crystal & case & theory & remark & result \\
\hline
α-cristobalite SiO$_{2}$(101) slab with single (Q3) silanols at a coverage of 4.9 nm⁻² & O atom (in C4H11O3Si; bonded to C and Si) of the adsorbed product of the step O-Si(OEt)3* + H2O → O-Si(OH)(OEt)2* + EtOH (earlier: Si(OEt)4 binds at O-H and loses OEt as EtOH), θ = 0.61 nm⁻² & HSE06 ΔSCF on r2SCAN+rVV10 geometries & its lab check passed, but had no case like this; the product may have lower forms & O 1s BE (vs. E$_{vac}$ of the adsorbate-free surface, one-point calibration to experiment) 537.92 eV; O 1s relative binding energy (substrate line set to zero) -0.03 eV \\
pristine monoclinic HfO$_{2}$($\bar{1}$11) & O atom (bonded to C, and to Hf of the surface; accepting an H bond from O) of intact adsorbed acetylacetone (enol), θ = 0.76 nm⁻² & PBEsol ΔSCF on r2SCAN+rVV10 geometries & its lab check passed, but had no case like this; at best metastable, as a reacted form is lower & O 1s BE (vs. E$_{vac}$ of the adsorbate-free surface, one-point calibration to experiment) 536.73 eV; O 1s relative binding energy (substrate line set to zero) 1.08 eV \\
hydroxylated alpha-phase Al$_{2}$O$_{3}$ (0001) with 15.3 × 10¹⁴ bridging OH groups per cm² & surface O atom (bonded to H and 2 Al, and to Al of the adsorbate; donating 2 H bonds to O; 0.1 Å above the adsorbate-free surface's top heavy atom) beside intact adsorbed AlMe2(OiPr), θ = 0.73 nm⁻² & r2SCAN ΔSCF on r2SCAN+rVV10 geometries & its lab check passed, but had no case like this & O 1s BE (vs. E$_{vac}$ of the adsorbate-free surface, one-point calibration to experiment) 536.46 eV; O 1s relative binding energy (substrate line set to zero) 2.22 eV; initial-state component of the O 1s binding energy shift with respect to the substrate line 1.72 eV; final-state contribution to the O 1s core-level shift relative to the substrate peak 0.50 eV \\